1. InGaZnO4 in the amorphous state, O atom (neighbours Ga at 1.97 Å (which has 5 O), Zn at 2.11 Å (5 O), In at 2.16 Å (5 O), In at 2.33 Å (4 O); 3.54 Å from the defect) at an O vacancy (charge 0; the missing O was bonded to 2 In, 1 Ga and 1 Zn; nearest metals In at 1.9 Å, Zn at 2.0 Å, Ga at 2.0 Å, In at 2.1 Å and Zn at 3.3 Å): r2SCAN with a full core hole (remark: such values missed their lab check; a learned potential made the glass) ΔE_onset (O K-edge XAS, relative to the same atom without the defect) -0.10 eV, ΔE_centroid (O K-edge XAS, relative to the same atom without the defect) -0.14 eV
2. amorphous indium gallium zinc oxide with an atomic ratio of In:Ga:Zn = 3:1:1, O atom (of a hydroxyl; neighbours In at 2.12 Å (which has 7 O), In at 2.18 Å (6 O); H at 0.992 Å; 0.99 Å from the defect) at interstitial H (charge +1; as a hydroxyl; nearest metals In at 2.4 Å, In at 2.8 Å, Zn at 2.8 Å, In at 2.8 Å and In at 2.9 Å): r2SCAN with half a core hole (remark: such values missed their lab check; a learned potential made the glass) ΔE_onset (O K-edge XAS, relative to the same atom without the defect) 1.87 eV, ΔE_centroid (O K-edge XAS, relative to the same atom without the defect) 1.63 eV
3. amorphous indium gallium zinc oxide with an atomic ratio of In:Ga:Zn = 4:2:3, O atom (of a hydroxyl; neighbours Zn at 1.97 Å (which has 4 O), In at 2.15 Å (5 O), Zn at 2.24 Å (4 O); H at 1.005 Å; 1.0 Å from the defect) at interstitial H (charge +1; as a hydroxyl; nearest metals Zn at 2.4 Å, In at 2.5 Å, Zn at 2.6 Å, In at 2.7 Å and Ga at 3.0 Å): r2SCAN with half a core hole (remark: such values missed their lab check; a learned potential made the glass) ΔE_onset (O K-edge XAS, relative to the same atom without the defect) 2.09 eV, ΔE_centroid (O K-edge XAS, relative to the same atom without the defect) 1.38 eV
4. amorphous indium gallium zinc oxide with an atomic ratio of In:Ga:Zn = 10:1:1, O atom (neighbours In at 2.08 Å (which has 6 O), In at 2.18 Å (6 O), In at 2.26 Å (6 O), In at 2.63 Å (5 O); 2.6 Å from the defect) at an O vacancy (charge 0; the missing O was bonded to 2 In and 1 Zn; nearest metals In at 1.7 Å, In at 1.9 Å, Zn at 2.1 Å, In at 3.4 Å and In at 3.5 Å): r2SCAN with a full core hole (remark: such values missed their lab check; a learned potential made the glass; it may ionize in a larger cell) ΔE_onset (O K-edge XAS, relative to the same atom without the defect) -0.18 eV, ΔE_centroid (O K-edge XAS, relative to the same atom without the defect) -0.09 eV
5. In-Ga-O in the amorphous phase (In:Ga at. ratio 3:1), O atom (neighbours Ga at 1.88 Å (which has 4 O), Ga at 1.94 Å (5 O), In at 2.12 Å (5 O); 2.93 Å from the defect) at an O vacancy (charge 0; the missing O was bonded to 3 In and 1 Ga; nearest metals Ga at 1.6 Å, In at 1.9 Å, In at 2.4 Å, In at 2.5 Å and In at 3.7 Å): r2SCAN with a full core hole (remark: such values missed their lab check; a learned potential made the glass) ΔE_onset (O K-edge XAS, relative to the same atom without the defect) -0.35 eV, ΔE_centroid (O K-edge XAS, relative to the same atom without the defect) -0.05 eV
6. Ga2O3 in the amorphous state, O atom (neighbours Ga at 1.76 Å (which has 4 O), Ga at 1.84 Å (4 O), Ga at 2.31 Å (5 O); 2.77 Å from the defect) at an O vacancy (charge +2; the missing O was bonded to 3 Ga; nearest metals Ga at 2.1 Å, Ga at 2.4 Å, Ga at 3.0 Å, Ga at 3.2 Å and Ga at 3.5 Å): r2SCAN with half a core hole (remark: such values missed their lab check; a learned potential made the glass; the structure isn't a minimum in HSE06; includes a lasting rearrangement of the glass) ΔE_onset (O K-edge XAS, relative to the same atom without the defect) 0.00 eV, ΔE_centroid (O K-edge XAS, relative to the same atom without the defect) 0.03 eV
7. amorphous indium gallium zinc oxide with an atomic ratio of In:Ga:Zn = 5:1:6, O atom (neighbours In at 2.02 Å (which has 5 O), In at 2.19 Å (6 O), In at 2.20 Å (7 O); 2.93 Å from the defect) at an O vacancy (charge +2; the missing O was bonded to 1 In and 3 Zn; nearest metals Zn at 1.8 Å, Zn at 2.4 Å, Zn at 2.5 Å, Zn at 2.9 Å and In at 3.2 Å): LAK with a full core hole on r2SCAN geometries (remark: such values missed their lab check; a learned potential made the glass) ΔE_onset (O K-edge XAS, relative to the same atom without the defect) -0.17 eV, ΔE_centroid (O K-edge XAS, relative to the same atom without the defect) -0.18 eV
8. amorphous In-Ga-Zn oxide (In:Ga:Zn = 1:3:6), O atom (neighbours Ga at 1.84 Å (which has 4 O), Ga at 1.88 Å (4 O), Zn at 1.98 Å (4 O); 3.63 Å from the defect) at an O vacancy (charge 0; the missing O was bonded to 2 Ga and 1 Zn; nearest metals Ga at 1.3 Å, Ga at 1.3 Å, Zn at 3.0 Å, Zn at 3.0 Å and Zn at 3.5 Å): r2SCAN with half a core hole (remark: such values missed their lab check; a learned potential made the glass; includes a lasting rearrangement of the glass) ΔE_onset (O K-edge XAS, relative to the same atom without the defect) -0.60 eV, ΔE_centroid (O K-edge XAS, relative to the same atom without the defect) 0.00 eV
9. amorphous indium gallium zinc oxide with an atomic ratio of In:Ga:Zn = 5:1:3, hydroxyl's O at interstitial H (charge +1): r2SCAN with a full core hole (remark: such values missed their lab check; a learned potential made the glass; some sites aren't minima in HSE06; some sites include a lasting rearrangement of the glass) mean change in the oxygen K-edge X-ray absorption onset energy of the same atom on introducing the defect (16 sites) 1.84 eV, shift of the O K-edge absorption threshold with respect to the same atom in the absence of the defect, minimum across 16 sites 1.39 eV, O K-edge XANES onset shift vs. the same atom without the defect (max of 16 sites) 2.26 eV, 1σ spread in the O K-edge onset shift across 16 sites 0.28 eV, O K-edge onset shift relative to the same atom without the defect, averaged over the 6 sites bonded to 2 In and 1 Zn 1.94 eV, shift of the onset of the O K-edge absorption (relative to the same atom without the defect, mean over the 5 sites where it's bonded to 3 In) 1.73 eV
10. amorphous In-Ga oxide (In:Ga = 1:1), O atom (neighbours In at 2.04 Å (which has 6 O), In at 2.14 Å (5 O), In at 2.15 Å (7 O); 3.4 Å from the defect) at an O vacancy (charge 0; the missing O was bonded to 1 In and 2 Ga; nearest metals Ga at 1.4 Å, Ga at 1.6 Å, In at 2.6 Å, In at 3.8 Å and In at 3.9 Å): r2SCAN with a full core hole (remark: such values missed their lab check; a learned potential made the glass) ΔE_onset (O K-edge XAS, relative to the same atom without the defect) -0.47 eV, ΔE_centroid (O K-edge XAS, relative to the same atom without the defect) 0.35 eV
11. amorphous indium gallium zinc oxide with an atomic ratio of In:Ga:Zn = 2:1:2, O atom (neighbours Zn at 1.96 Å (which has 4 O), In at 2.08 Å (5 O), In at 2.09 Å (6 O); 3.01 Å from the defect) at an O vacancy (charge 0; the missing O was bonded to 1 In and 2 Ga; nearest metals Ga at 1.6 Å, Ga at 1.6 Å, In at 2.7 Å, Ga at 3.2 Å and Zn at 3.3 Å): r2SCAN with half a core hole (remark: such values missed their lab check; a learned potential made the glass) ΔE_onset (O K-edge XAS, relative to the same atom without the defect) -0.18 eV, ΔE_centroid (O K-edge XAS, relative to the same atom without the defect) 0.17 eV
12. amorphous indium gallium zinc oxide with an atomic ratio of In:Ga:Zn = 1:2:1, O atom (neighbours Ga at 1.84 Å (which has 4 O), Ga at 1.92 Å (4 O), Zn at 2.03 Å (4 O); 2.14 Å from the defect) at an O vacancy (charge 0; the missing O was bonded to 1 In, 2 Ga and 1 Zn; nearest metals Ga at 1.6 Å, In at 1.7 Å, Ga at 2.1 Å, Zn at 2.5 Å and Zn at 3.6 Å): r2SCAN with half a core hole (remark: such values missed their lab check; a learned potential made the glass) ΔE_onset (O K-edge XAS, relative to the same atom without the defect) -0.21 eV, ΔE_centroid (O K-edge XAS, relative to the same atom without the defect) -0.33 eV